Relaxed structures from a DFT study of V on Si's site at the Frank partial of vacancy type in Si (Fd-3m)

They can include metastable forms and reference structures, such as a clean host or a free molecule. Learned potentials proposed many of the starting structures, and made any amorphous part.

The defect in the dipole's cell (Si615V, charge -1, net moment 2 μB), relaxed in r2SCAN:
616
Lattice="21.269 -20.057 -2.2998 19.0102 20.057 1.6686 0 0 15.3992" pbc="T T T"
Si 34.013 -6.035 -0.568
Si 34.001 -3.635 -0.568
Si 29.574 -3.116 -0.572
Si 36.242 -2.786 -0.594
Si 36.231 -0.391 -0.604
Si 31.842 -7.051 -0.536
Si 22.988 -13.387 -0.356
Si 23.022 -11.035 -0.363
Si 29.709 -10.603 -0.445
Si 25.25 -10.162 -0.393
Si 25.285 -7.802 -0.396
Si 20.73 -7.301 -0.359
Si 27.474 -6.798 -0.433
Si 20.725 -4.994 -0.359
Si 27.51 -4.42 -0.426
Si 22.926 -4.223 -0.369
Si 18.599 -1.137 -0.381
Si 18.422 -17.28 -0.321
Si 20.697 -16.527 -0.335
Si 20.732 -14.176 -0.332
Si 16.169 -13.325 -0.29
Si 16.19 -10.962 -0.287
Si 18.472 -10.344 -0.324
Si 18.491 -8.025 -0.336
Si 14.014 -6.878 -0.291
Si 14.032 -4.545 -0.33
Si 16.339 -4.169 -0.348
Si 22.761 -1.943 -0.314
Si 24.873 -1.125 -0.251
Si 11.755 -9.711 -0.187
Si 11.724 -7.324 -0.159
Si 24.754 1.142 -0.203
Si 27 1.467 -0.15
Si 7.352 -6.053 -0.079
Si 7.385 -3.636 -0.038
Si 9.655 -2.886 -0.044
Si 0.556 0.389 0.033
Si 2.806 -0.383 0.051
Si 7.307 0.437 0.136
Si 9.543 -0.35 0.245
Si 13.18 -1.367 1.272
Si 32.755 -0.409 1.316
Si 39.682 -0.381 1.316
Si 37.431 0.392 1.301
Si 30.699 -6.31 1.386
Si 30.669 -3.881 1.391
Si 32.844 -2.851 1.357
Si 15.459 -1.139 1.425
Si 30.397 0.358 1.388
Si 30.567 2.896 1.41
Si 32.844 3.648 1.394
Si 32.905 6.068 1.425
Si 26.363 -13.261 1.54
Si 26.39 -10.886 1.526
Si 28.571 -9.888 1.485
Si 28.605 -7.503 1.481
Si 24.123 -7.137 1.536
Si 24.133 -4.805 1.544
Si 26.331 -3.864 1.527
Si 15.434 1.126 1.522
Si 28.553 7.359 1.5
Si 28.517 9.745 1.526
Si 21.85 -17.29 1.586
Si 24.11 -16.493 1.576
Si 17.31 -14.125 1.625
Si 24.134 -14.13 1.566
Si 19.587 -13.424 1.597
Si 19.618 -11.084 1.595
Si 21.872 -10.316 1.567
Si 15.107 -10.089 1.646
Si 21.896 -7.982 1.561
Si 15.105 -7.746 1.629
Si 17.394 -7.239 1.592
Si 17.417 -4.942 1.578
Si 19.636 -4.226 1.57
Si 12.962 -3.653 1.594
Si 19.614 -1.92 1.553
Si 21.758 -1.151 1.605
Si 17.542 1.948 1.591
Si 23.953 4.182 1.645
Si 26.256 4.576 1.637
Si 26.264 6.909 1.608
Si 21.784 8.036 1.648
Si 21.795 10.356 1.649
Si 24.076 10.979 1.616
Si 24.087 13.341 1.628
Si 12.834 -10.637 1.721
Si 26.14 -1.558 1.658
Si 27.712 0.269 1.721
Si 21.709 1.15 1.661
Si 23.855 1.909 1.746
Si 17.358 4.226 1.672
Si 12.771 4.418 1.737
Si 19.558 5.003 1.658
Si 19.545 7.31 1.671
Si 14.986 7.807 1.713
Si 15.014 10.168 1.721
Si 17.243 11.043 1.689
Si 17.267 13.396 1.692
Si 19.524 14.185 1.669
Si 19.549 16.536 1.68
Si 21.824 17.289 1.669
Si 8.408 -6.995 1.83
Si 10.653 -6.367 1.792
Si 10.657 -3.949 1.839
Si 12.797 6.796 1.755
Si 10.556 10.6 1.775
Si 3.966 -3.553 1.917
Si 6.238 -2.803 1.905
Si 10.689 3.143 1.934
Si 6.223 3.657 1.939
Si 6.234 6.051 1.913
Si 8.414 7.051 1.879
Si 6.186 -0.39 2.034
Si 3.948 0.404 1.987
Si 3.986 2.797 1.951
Si 10.562 0.677 2.226
Si 12.605 -0.118 3.139
Si 36.256 -2.785 3.245
Si 36.291 -0.391 3.212
Si 34.047 0.396 3.18
Si 31.846 -7.056 3.305
Si 34.018 -6.039 3.277
Si 34.017 -3.639 3.261
Si 29.497 -3.153 3.314
Si 34.009 2.817 3.296
Si 36.281 3.566 3.278
Si 29.708 -10.601 3.406
Si 27.452 -6.843 3.418
Si 27.505 -4.489 3.432
Si 16.456 -1.9 3.371
V 29.167 -0.57 3.448
Si 14.224 1.583 3.442
Si 29.647 4.005 3.377
Si 29.625 6.411 3.407
Si 31.868 7.035 3.363
Si 18.426 -17.279 3.526
Si 20.699 -16.528 3.515
Si 20.731 -14.178 3.517
Si 22.986 -13.392 3.494
Si 23.017 -11.043 3.488
Si 18.483 -10.332 3.525
Si 25.243 -10.178 3.457
Si 18.499 -8.015 3.514
Si 25.271 -7.827 3.456
Si 20.738 -7.293 3.491
Si 20.735 -4.986 3.49
Si 14.033 -4.545 3.52
Si 16.339 -4.169 3.502
Si 22.938 -4.215 3.478
Si 22.784 -1.933 3.524
Si 18.6 -1.137 3.469
Si 18.548 1.163 3.52
Si 25.175 7.775 3.538
Si 25.168 10.118 3.533
Si 27.441 10.675 3.468
Si 16.193 -13.304 3.56
Si 16.204 -10.946 3.563
Si 14.015 -6.878 3.559
Si 24.908 -1.136 3.569
Si 24.929 1.124 3.646
Si 20.691 1.933 3.574
Si 27.348 3.69 3.559
Si 13.972 3.867 3.636
Si 20.655 4.239 3.577
Si 16.161 4.819 3.608
Si 22.873 4.957 3.568
Si 16.154 7.147 3.629
Si 22.888 7.256 3.568
Si 18.381 7.994 3.601
Si 18.395 10.327 3.608
Si 20.65 11.097 3.58
Si 13.89 13.27 3.649
Si 20.672 13.436 3.588
Si 16.119 14.139 3.621
Si 22.95 14.14 3.562
Si 16.134 16.503 3.62
Si 18.395 17.299 3.607
Si 11.756 -9.709 3.663
Si 11.725 -7.322 3.692
Si 11.661 7.491 3.692
Si 11.694 9.88 3.691
Si 13.871 10.89 3.651
Si 7.351 -6.052 3.771
Si 7.384 -3.635 3.812
Si 9.654 -2.886 3.806
Si 27.215 1.38 3.756
Si 9.554 6.32 3.803
Si 2.806 -0.382 3.9
Si 0.557 0.39 3.88
Si 7.359 2.873 3.867
Si 9.542 3.89 3.853
Si 7.304 0.437 3.985
Si 9.54 -0.35 4.093
Si 30.85 0.501 4.941
Si 13.178 -1.367 5.121
Si 32.999 -0.409 5.12
Si 37.44 0.393 5.149
Si 30.723 -6.348 5.249
Si 30.711 -3.939 5.174
Si 32.876 -2.858 5.183
Si 39.688 -0.379 5.168
Si 32.91 3.695 5.244
Si 28.572 -9.891 5.341
Si 28.609 -7.506 5.333
Si 15.457 -1.138 5.274
Si 30.658 2.966 5.289
Si 32.935 6.101 5.273
Si 21.851 -17.289 5.438
Si 24.11 -16.493 5.427
Si 24.134 -14.13 5.417
Si 19.592 -13.423 5.449
Si 26.363 -13.262 5.392
Si 19.619 -11.084 5.446
Si 26.391 -10.887 5.379
Si 21.871 -10.319 5.418
Si 21.891 -7.988 5.414
Si 17.396 -7.238 5.442
Si 24.116 -7.149 5.388
Si 17.42 -4.94 5.427
Si 24.117 -4.822 5.4
Si 19.639 -4.225 5.417
Si 26.311 -3.901 5.367
Si 12.961 -3.653 5.444
Si 19.625 -1.918 5.397
Si 21.773 -1.15 5.445
Si 15.433 1.127 5.372
Si 17.542 1.948 5.44
Si 28.554 7.366 5.35
Si 28.518 9.749 5.377
Si 17.317 -14.121 5.477
Si 15.108 -10.088 5.496
Si 15.106 -7.744 5.479
Si 26.082 -1.61 5.505
Si 21.743 1.151 5.487
Si 23.903 1.899 5.55
Si 17.358 4.226 5.521
Si 23.958 4.176 5.486
Si 26.26 4.569 5.475
Si 19.559 5.004 5.506
Si 26.268 6.904 5.455
Si 19.544 7.311 5.52
Si 21.784 8.036 5.496
Si 21.795 10.356 5.498
Si 17.242 11.043 5.538
Si 24.076 10.979 5.466
Si 24.087 13.342 5.478
Si 17.267 13.396 5.54
Si 19.524 14.186 5.518
Si 19.549 16.537 5.528
Si 21.824 17.291 5.517
Si 12.835 -10.637 5.571
Si 10.652 -6.367 5.642
Si 12.769 4.419 5.587
Si 12.796 6.797 5.604
Si 14.985 7.808 5.562
Si 15.013 10.168 5.569
Si 10.558 10.597 5.623
Si 8.407 -6.994 5.68
Si 10.656 -3.948 5.689
Si 27.748 0.059 5.747
Si 8.413 7.052 5.73
Si 3.966 -3.551 5.766
Si 6.238 -2.802 5.754
Si 3.947 0.405 5.838
Si 3.986 2.798 5.801
Si 10.687 3.143 5.784
Si 6.223 3.657 5.79
Si 6.234 6.051 5.763
Si 6.186 -0.39 5.885
Si 10.559 0.677 6.075
Si 29.789 -0.683 6.76
Si 12.602 -0.12 6.988
Si 34.026 -6.046 7.127
Si 34.027 -3.647 7.1
Si 29.612 -3.15 7.09
Si 36.266 -2.789 7.096
Si 36.334 -0.394 7.083
Si 34.113 0.408 7.05
Si 34.035 2.826 7.149
Si 36.3 3.571 7.132
Si 31.858 -7.073 7.166
Si 16.46 -1.899 7.217
Si 29.635 4.016 7.217
Si 31.87 7.035 7.213
Si 22.991 -13.386 7.346
Si 23.023 -11.034 7.339
Si 29.71 -10.606 7.26
Si 25.252 -10.163 7.308
Si 25.287 -7.803 7.306
Si 20.731 -7.299 7.342
Si 27.478 -6.799 7.267
Si 20.725 -4.992 7.342
Si 27.517 -4.419 7.276
Si 22.926 -4.221 7.33
Si 18.605 -1.137 7.311
Si 14.219 1.583 7.289
Si 29.622 6.421 7.26
Si 27.44 10.676 7.319
Si 18.434 -17.277 7.383
Si 20.705 -16.525 7.368
Si 20.736 -14.175 7.37
Si 16.179 -13.321 7.41
Si 16.194 -10.958 7.413
Si 18.475 -10.341 7.376
Si 18.492 -8.023 7.365
Si 14.015 -6.878 7.409
Si 14.033 -4.544 7.37
Si 16.34 -4.168 7.351
Si 22.771 -1.938 7.377
Si 24.885 -1.124 7.435
Si 18.566 1.163 7.358
Si 20.715 1.931 7.405
Si 27.337 3.665 7.389
Si 20.656 4.238 7.424
Si 22.875 4.952 7.411
Si 22.889 7.252 7.413
Si 25.176 7.771 7.383
Si 18.38 7.995 7.449
Si 25.168 10.116 7.381
Si 20.649 11.098 7.428
Si 20.672 13.438 7.437
Si 22.949 14.142 7.411
Si 11.755 -9.71 7.513
Si 11.725 -7.323 7.542
Si 24.887 1.143 7.505
Si 13.971 3.867 7.485
Si 16.16 4.82 7.456
Si 16.153 7.147 7.478
Si 11.661 7.491 7.543
Si 11.694 9.881 7.542
Si 18.395 10.328 7.456
Si 13.872 10.888 7.501
Si 13.893 13.266 7.495
Si 16.121 14.139 7.47
Si 16.138 16.503 7.466
Si 18.398 17.3 7.457
Si 7.35 -6.051 7.621
Si 27.176 1.353 7.628
Si 7.383 -3.634 7.662
Si 9.654 -2.885 7.656
Si 0.559 0.39 7.734
Si 7.359 2.873 7.718
Si 9.542 3.889 7.703
Si 9.554 6.32 7.654
Si 2.808 -0.382 7.752
Si 7.303 0.437 7.837
Si 9.54 -0.349 7.945
Si 30.717 0.357 8.794
Si 32.957 -0.42 8.926
Si 30.727 -3.885 9.038
Si 32.904 -2.861 9.03
Si 13.182 -1.367 8.97
Si 39.7 -0.381 9.029
Si 37.459 0.394 9.017
Si 30.715 -6.321 9.083
Si 15.461 -1.139 9.121
Si 30.614 2.909 9.09
Si 32.884 3.657 9.087
Si 32.915 6.077 9.122
Si 26.363 -13.259 9.242
Si 26.392 -10.883 9.228
Si 28.572 -9.883 9.189
Si 28.609 -7.494 9.181
Si 24.119 -7.14 9.236
Si 24.121 -4.813 9.246
Si 26.313 -3.867 9.219
Si 19.613 -1.922 9.247
Si 15.434 1.127 9.212
Si 28.55 7.366 9.202
Si 28.515 9.75 9.229
Si 21.85 -17.29 9.292
Si 24.11 -16.492 9.279
Si 17.31 -14.126 9.327
Si 24.134 -14.129 9.268
Si 19.587 -13.425 9.299
Si 19.617 -11.086 9.296
Si 21.871 -10.318 9.267
Si 15.103 -10.095 9.346
Si 21.892 -7.985 9.263
Si 15.101 -7.75 9.329
Si 17.391 -7.242 9.292
Si 17.414 -4.944 9.278
Si 19.632 -4.228 9.269
Si 12.961 -3.653 9.293
Si 21.758 -1.153 9.297
Si 21.721 1.147 9.34
Si 17.543 1.948 9.275
Si 23.952 4.178 9.335
Si 26.256 4.554 9.315
Si 26.266 6.894 9.298
Si 21.783 8.036 9.341
Si 21.794 10.356 9.346
Si 24.074 10.983 9.311
Si 24.085 13.344 9.327
Si 12.829 -10.646 9.42
Si 26.078 -1.576 9.376
Si 23.872 1.903 9.416
Si 17.357 4.226 9.368
Si 12.771 4.419 9.437
Si 19.557 5.004 9.352
Si 19.544 7.311 9.367
Si 14.986 7.807 9.413
Si 15.014 10.168 9.42
Si 17.243 11.043 9.388
Si 17.268 13.396 9.39
Si 19.524 14.186 9.368
Si 19.55 16.537 9.378
Si 21.825 17.291 9.368
Si 8.406 -6.993 9.53
Si 10.652 -6.367 9.491
Si 10.657 -3.948 9.538
Si 12.796 6.797 9.455
Si 10.563 10.586 9.483
Si 3.965 -3.552 9.618
Si 6.237 -2.803 9.606
Si 27.707 0.121 9.646
Si 10.688 3.143 9.634
Si 6.222 3.656 9.641
Si 6.234 6.05 9.615
Si 8.414 7.049 9.583
Si 6.184 -0.39 9.737
Si 3.944 0.404 9.692
Si 3.985 2.797 9.653
Si 10.564 0.677 9.926
Si 29.709 -0.673 10.673
Si 12.61 -0.117 10.837
Si 36.265 -2.787 10.947
Si 36.294 -0.392 10.922
Si 34.055 0.405 10.89
Si 31.849 -7.048 11.011
Si 34.025 -6.042 10.977
Si 34.03 -3.645 10.962
Si 29.583 -3.14 10.957
Si 34.016 2.82 11
Si 36.288 3.566 10.981
Si 29.709 -10.599 11.107
Si 27.475 -6.797 11.117
Si 27.504 -4.419 11.127
Si 16.457 -1.901 11.068
Si 14.232 1.583 11.138
Si 29.619 3.975 11.055
Si 29.618 6.396 11.099
Si 31.862 7.022 11.063
Si 18.417 -17.281 11.235
Si 20.695 -16.529 11.218
Si 20.73 -14.178 11.22
Si 22.987 -13.388 11.195
Si 23.021 -11.035 11.188
Si 18.473 -10.343 11.226
Si 25.25 -10.162 11.158
Si 18.491 -8.025 11.214
Si 25.285 -7.803 11.154
Si 20.73 -7.301 11.191
Si 20.725 -4.994 11.19
Si 14.031 -4.546 11.22
Si 16.337 -4.17 11.201
Si 22.925 -4.22 11.179
Si 22.752 -1.939 11.231
Si 18.601 -1.138 11.165
Si 18.54 1.162 11.204
Si 20.681 1.933 11.247
Si 27.314 3.673 11.25
Si 25.17 7.777 11.222
Si 25.166 10.12 11.225
Si 27.439 10.678 11.168
Si 16.174 -13.325 11.26
Si 16.191 -10.962 11.263
Si 14.013 -6.88 11.259
Si 24.859 -1.12 11.29
Si 13.973 3.866 11.335
Si 20.65 4.24 11.271
Si 16.163 4.819 11.306
Si 22.867 4.958 11.259
Si 16.155 7.146 11.329
Si 22.884 7.257 11.261
Si 18.382 7.994 11.3
Si 18.395 10.327 11.307
Si 20.65 11.096 11.279
Si 13.897 13.266 11.348
Si 20.672 13.437 11.288
Si 16.125 14.137 11.322
Si 22.949 14.141 11.262
Si 16.141 16.501 11.32
Si 18.4 17.299 11.309
Si 11.754 -9.713 11.362
Si 11.723 -7.325 11.391
Si 24.838 1.146 11.374
Si 11.663 7.487 11.397
Si 11.699 9.875 11.399
Si 13.874 10.887 11.353
Si 7.351 -6.052 11.471
Si 7.384 -3.635 11.512
Si 9.655 -2.886 11.505
Si 27.115 1.376 11.511
Si 9.556 6.318 11.505
Si 2.804 -0.383 11.61
Si 0.554 0.39 11.597
Si 7.36 2.872 11.568
Si 9.543 3.888 11.554
Si 7.306 0.437 11.685
Si 9.543 -0.35 11.793
Si 30.692 0.363 12.688
Si 13.182 -1.366 12.82
Si 32.929 -0.419 12.793
Si 30.709 -6.311 12.938
Si 30.711 -3.874 12.905
Si 32.89 -2.858 12.885
Si 39.664 -0.38 12.881
Si 37.402 0.39 12.877
Si 30.6 2.907 12.948
Si 32.87 3.651 12.942
Si 28.572 -9.882 13.037
Si 28.608 -7.492 13.031
Si 15.461 -1.139 12.973
Si 32.909 6.072 12.973
Si 28.547 7.358 13.044
Si 21.85 -17.29 13.138
Si 24.109 -16.492 13.126
Si 24.134 -14.129 13.116
Si 19.581 -13.428 13.148
Si 26.363 -13.258 13.09
Si 19.614 -11.088 13.145
Si 26.392 -10.882 13.077
Si 21.869 -10.319 13.117
Si 21.891 -7.986 13.111
Si 17.391 -7.243 13.142
Si 24.118 -7.141 13.086
Si 17.414 -4.945 13.127
Si 24.119 -4.813 13.095
Si 19.632 -4.229 13.118
Si 26.308 -3.863 13.073
Si 12.961 -3.652 13.143
Si 19.611 -1.923 13.102
Si 15.439 1.127 13.069
Si 17.549 1.947 13.136
Si 26.255 6.921 13.142
Si 28.516 9.744 13.074
Si 17.302 -14.132 13.178
Si 15.102 -10.095 13.195
Si 15.101 -7.751 13.178
Si 26.064 -1.573 13.219
Si 21.754 -1.153 13.156
Si 21.668 1.148 13.185
Si 17.359 4.225 13.22
Si 23.937 4.189 13.186
Si 26.235 4.594 13.156
Si 19.559 5.002 13.205
Si 19.545 7.31 13.219
Si 21.785 8.035 13.195
Si 21.795 10.354 13.197
Si 17.243 11.043 13.24
Si 24.076 10.978 13.163
Si 24.087 13.34 13.177
Si 17.267 13.396 13.245
Si 19.524 14.186 13.22
Si 19.547 16.537 13.233
Si 21.823 17.29 13.221
Si 12.829 -10.646 13.27
Si 10.652 -6.367 13.341
Si 23.8 1.918 13.255
Si 12.773 4.416 13.288
Si 12.799 6.793 13.307
Si 14.987 7.807 13.264
Si 15.015 10.168 13.272
Si 10.558 10.601 13.327
Si 8.408 -6.996 13.379
Si 10.657 -3.949 13.388
Si 8.414 7.053 13.431
Si 3.967 -3.554 13.467
Si 6.238 -2.803 13.455
Si 27.687 0.125 13.489
Si 3.951 0.405 13.541
Si 3.987 2.798 13.502
Si 10.69 3.141 13.484
Si 6.224 3.658 13.49
Si 6.235 6.052 13.464
Si 6.189 -0.391 13.586
Si 10.564 0.676 13.776
Si 29.674 -0.627 14.595
Si 12.608 -0.119 14.688
Si 33.958 0.389 14.801
Si 36.27 3.559 14.834
Si 16.456 -1.9 14.92
Si 33.992 2.809 14.86
Si 29.614 3.984 14.915
Si 29.613 6.399 14.947
Si 31.858 7.023 14.913
Si 14.228 1.581 14.99
Si 27.441 10.673 15.017
Si 18.55 1.164 15.069
Si 20.694 1.933 15.124
Si 27.301 3.739 15.081
Si 20.652 4.239 15.127
Si 22.87 4.958 15.12
Si 22.886 7.257 15.117
Si 25.174 7.774 15.085
Si 25.167 10.118 15.081
Si 20.651 11.096 15.129
Si 20.673 13.435 15.138
Si 22.951 14.139 15.112
Si 13.974 3.865 15.186
Si 16.163 4.818 15.157
Si 16.156 7.146 15.179
Si 11.662 7.491 15.243
Si 18.383 7.993 15.151
Si 11.695 9.882 15.244
Si 18.396 10.326 15.158
Si 13.871 10.891 15.203
Si 13.89 13.271 15.203
Si 16.118 14.141 15.174
Si 16.13 16.506 15.178
Si 18.391 17.299 15.162
Si 7.361 2.872 15.417
Si 9.544 3.889 15.402
Si 9.556 6.319 15.353
